Simulation summary

Crystal & Symmetry & Case & Method & Remark & Result \\
\hline
TiCu3O4 & P2/m & external pressure of 1.5 GPa & DFT (r2SCAN) & - & maximum spin magnetic moment on a single atom 0.617 Bohr magnetons \\
BaTi3O6 & P4/mmm & - & PW91 & doubtful: it includes the strain energy of another functional's geometry & formation enthalpy -2.93 eV/atom \\
Ge2In2Te5 & P-3m1 & - & DFT (LDA) & - & volume per atom 28.0 Å^3/atom \\
CsCl-type FeRh & - & -4.5% equibiaxial strain in (001), other strain components zero & DFT (PBEsol) & without LO-TO splitting & highest phonon wavenumber at q = 0 (without LO–TO splitting) 245 cm-1 \\
SnS & - & sheet, +3.2% uniaxial strain along a shortest lattice vector, other dimensions held & DFT (PBEsol) & - & lowest optical phonon frequency at Γ (imaginary shown as negative) 34.42 cm-1 \\
PbSiN2 & R3m & - & rSCAN & - & hole conductivity effective mass (directional harmonic mean) 0.550 m₀ \\
WMoN2 & P3m1 & ε_[0001] = +2.25%, uniaxial & DFT (PBEsol) & without LO-TO splitting & highest phonon wavenumber at q = 0 (without LO–TO splitting) 703 cm-1 \\
Hg4S2TeSe & P-4m2 & (110) biaxial strain, ε = +2.4% & DFT (PBEsol) & - & calculated VBM–CBM gap 0.00 eV \\